First-principles data

We ran r2SCAN meta-GGA on CaCsBr3 (110) (space group Cmcm) (thickness t = 12.4 Å) and found that its specific surface energy is 0.3 J/m2. When Sc2SbS (11-20) (space group R3m) (thickness t = 3.7 Å) is calculated with DFT-LDA (remark: doubtful: it includes the strain energy of another functional's geometry), the specific surface energy is 1.0 J/m2. We ran DFT (PBEsol) on the (110) surface of Ni2Zr2Ge3 (space group Cmcm) (7.6 Å film) and found that its specific surface energy is 2.0 J/m2. When CuSnBaSe3 (001) (space group P21/m) (thickness t = 8.6 Å) is calculated with DFT (PBEsol) (remark: doubtful: the cells may differ in a second way, such as a distortion that only some of them made, so their differences needn't come from the stated change), the specific surface energy is 0.3 J/m2. When NiRu4Si5 (100) (space group C2/m) (thickness t = 11.7 Å) is calculated with TM (remark: doubtful: it includes the strain energy of another functional's geometry), the specific surface energy is 2.2 J/m2. When the (001) surface of Ca4YSe5 (space group I4/mmm) (14.6 Å film) is calculated with r2SCAN meta-GGA, the specific surface energy is 0.4 J/m2. We ran DFT-LDA on Zn2AgBO4 (100) (space group I-42m) (thickness t = 4.7 Å) (remark: doubtful: it includes the strain energy of another functional's geometry) and found that its specific surface energy is 1.7 J/m2. We ran DFT (PBEsol) on Cu4Ni2Sc (101) (space group I4/mmm) (thickness t = 3.7 Å) and found that its specific surface energy is 2.0 J/m2. We ran r2SCAN meta-GGA on Cu2CoRuTi4 (110) (space group P4mm) (thickness t = 10.8 Å) (remark: doubtful: it includes the strain energy of another functional's geometry) and found that its specific surface energy is 2.0 J/m2. When BiInCsH (11-20) (space group P3m1) (thickness t = 4.8 Å) is calculated with r2SCAN meta-GGA, the specific surface energy is 0.3 J/m2. When Al3Au2IrHf3 (10-10) (space group P-62m) (thickness t = 17.3 Å) is calculated with HSE06 hybrid DFT (remark: doubtful: it includes the strain energy of another functional's geometry), the specific surface energy is 2.0 J/m2. We ran r2SCAN meta-GGA on InZnLa6 (100) (space group I4/mmm) (thickness t = 5.3 Å) and found that its specific surface energy is 0.7 J/m2.